rhombohedral Ag1 Cs1 I8 Mn2 [R-3] was studied in r²SCAN+U+rVV10, where its states at the Fermi level per eV per atom of its element (Ag 4d) equals 0.36, its states at the Fermi level per eV per atom of its element (Mn 3d) equals 0.16 and its states at the Fermi level per eV per atom of its element (I 5p) equals 0.73.

tetragonal Al3 Ir1 Rh2 [P4/mmm] was studied in r²SCAN, where its states at the Fermi level per eV per atom of its element (Rh 4d) equals 0.32, its states at the Fermi level per eV per atom of its element (Ir 5d) equals 0.18 and its states at the Fermi level per eV per atom of its element (Al 3p) equals 0.11.

orthorhombic Ge3 La4 Zn1 [Pmm2] was studied in r²SCAN, where its states at the Fermi level per eV per atom of its element (La 5d) equals 0.64, its states at the Fermi level per eV per atom of its element (La 4f) equals 0.064, its states at the Fermi level per eV per atom of its element (Zn 3d) equals 0.009, its states at the Fermi level per eV per atom of its element (Ge 4s) equals 0.020 and its states at the Fermi level per eV per atom of its element (Ge 4p) equals 0.17.

Within r²SCAN, orthorhombic In3 Mg3 Zr2 [Pmmm] is found to have a states at the Fermi level per eV per atom of its element (Zr 4d) of 0.94, a states at the Fermi level per eV per atom of its element (In 5s) of 0.010 and a states at the Fermi level per eV per atom of its element (In 5p) of 0.17.

RuO2 [Pa-3] was studied in r²SCAN, where its states at the Fermi level per eV per atom of its element (Ru 4d) equals 0.84 and its states at the Fermi level per eV per atom of its element (O 2p) equals 0.18.

Within r²SCAN, orthorhombic As1 Ca1 Ga1 [Cmcm] is found to have a states at the Fermi level per eV per atom of its element (Ca 3d) of 0.036, a states at the Fermi level per eV per atom of its element (Ga 4s) of 0.021, a states at the Fermi level per eV per atom of its element (Ga 4p) of 0.031, a states at the Fermi level per eV per atom of its element (As 4s) of 0.00 and a states at the Fermi level per eV per atom of its element (As 4p) of 0.021.

triclinic Co3 Fe2 Pt1 [P-1] was studied in r²SCAN, where its states at the Fermi level per eV per atom of its element (Fe 3d) equals 0.49, its states at the Fermi level per eV per atom of its element (Co 3d) equals 0.65 and its states at the Fermi level per eV per atom of its element (Pt 5d) equals 0.24.

Within r²SCAN+rVV10, rhombohedral As1 Bi1 Ga2 [R3m] is found to have a states at the Fermi level per eV per atom of its element (Ga 4s) of 0.018, a states at the Fermi level per eV per atom of its element (Ga 4p) of 0.031, a states at the Fermi level per eV per atom of its element (Bi 6s) of 0.001, a states at the Fermi level per eV per atom of its element (Bi 6p) of 0.10, a states at the Fermi level per eV per atom of its element (As 4s) of 0.016 and a states at the Fermi level per eV per atom of its element (As 4p) of 0.037.

Within r²SCAN, ErTiGe [P4/nmm] is found to have a states at the Fermi level per eV per atom of its element (Er 5d) of 0.51, a states at the Fermi level per eV per atom of its element (Ti 3d) of 0.47, a states at the Fermi level per eV per atom of its element (Ge 4s) of 0.005 and a states at the Fermi level per eV per atom of its element (Ge 4p) of 0.095.

orthorhombic Cr2 Ni1 Pt6 [Fmmm] was studied in r²SCAN, where its states at the Fermi level per eV per atom of its element (Cr 3d) equals 0.80, its states at the Fermi level per eV per atom of its element (Ni 3d) equals 0.98 and its states at the Fermi level per eV per atom of its element (Pt 5d) equals 0.52.

monoclinic Br5 Ge1 Ra5 [C2/m] was studied in r²SCAN+rVV10, where its states at the Fermi level per eV per atom of its element (Ra 6d) equals 0.62, its states at the Fermi level per eV per atom of its element (Ge 4s) equals 0.019, its states at the Fermi level per eV per atom of its element (Ge 4p) equals 0.072 and its states at the Fermi level per eV per atom of its element (Br 4p) equals 0.021.

orthorhombic Hf3 Ni6 P5 [Pmmn] was studied in r²SCAN, where its states at the Fermi level per eV per atom of its element (Hf 5d) equals 0.51, its states at the Fermi level per eV per atom of its element (Ni 3d) equals 0.42 and its states at the Fermi level per eV per atom of its element (P 3p) equals 0.20.